First-principles data

[spin-polarised G₀W₀@HSE06] LiFe3O4 (space group P1), start: HSE06: E(lowest unoccupied d) − E_CBM (G₀W₀/HSE06) = 0.00 eV